SrTi2O5 [Pnma, #62] was studied in HSE06, where its least vertical distance from the electrons' band to the next, near its edge, in HSE06, up to 5 eV equals 0.00 eV.